Simulation summary

| compound | system | theory | remark | nuclear quadrupole coupling constant C_Q of ²H [MHz] | quadrupole asymmetry parameter η |
|---|---|---|---|---|---|
| low-density amorphous structure of InGaZnO4 at 5.53 grams per cubic centimetre | H atom (neighbours Ga at 1.63 Å (which has 3 O), Zn at 1.78 Å (3 O); nearest O at 2.67 and 2.77 Å) at an O vacancy holding two H (charge 0; as two H on metals; the missing O was bonded to 2 In, 1 Ga and 1 Zn; nearest metals Ga at 1.7 Å, Zn at 2.1 Å, In at 2.5 Å, In at 2.8 Å and Ga at 2.9 Å) | LAK on r²SCAN geometries | such values missed their lab check, which had only other elements; a learned potential made the glass | 0.087 | 0.07 |